Calculations on In(001) [I4/mmm] on a BeS(100) [F4̄3m] substrate, lattice match 2 with r2SCAN+rVV10 (remark: this method failed a lab check: work of separation) yield a work per unit area to separate the interface into two free surfaces of 0.651 J/m2.
Calculations on ZnS(110) [F4̄3m] on a MgSiAs₂(100) [I4̄2d] substrate with r2SCAN+rVV10 yield a work per unit area to separate the interface into two free surfaces of 0.568 J/m2, a shortest film–substrate distance of 2.28 angstrom and an interface dipole potential of -0.0606 eV.
Calculations on the (110) surface of MnB (space group I41/amd) with r²SCAN yield a surface energy of 2.54 J/m2.
With r2SCAN+rVV10, we obtain for P4/nmm BiOBr(001) on P-4m2 Ga2AsP(001) [zincblende (100)] a work per unit area to separate the interface into two free surfaces of 0.388 J/m2, a shortest film–substrate distance of 3.05 angstrom and an interface dipole potential of -0.382 eV.
With r2SCAN+rVV10, we obtain for Li₂ZrF₆(101̄0) [P3̄1m] on a GeF₂(011) [P2₁2₁2₁] substrate, lattice match 2 a work per unit area to separate the interface into two free surfaces of 0.360 J/m2, a shortest film–substrate distance of 2.00 angstrom and an interface dipole potential of -0.0991 eV.
Calculations on Ba₂ZnO₃(001) [C2/c] on a GaAs(100) [F4̄3m] substrate with r2SCAN+rVV10 yield a work per unit area to separate the interface into two free surfaces of 1.12 J/m2, a shortest film–substrate distance of 1.85 angstrom and an interface dipole potential of -2.19 eV.
With r2SCAN+rVV10, we obtain for Fm-3m NaCl(100) on Fm-3m BaTe(100) a work per unit area to separate the interface into two free surfaces of 0.273 J/m2, a shortest film–substrate distance of 3.21 angstrom and an interface dipole potential of -0.432 eV.
Calculations on TaAs(103) [I4₁md] on a HgF₂(111) [Fm3̄m] substrate with r2SCAN+rVV10 yield a shortest film–substrate distance of 1.95 angstrom and an interface dipole potential of -1.32 eV.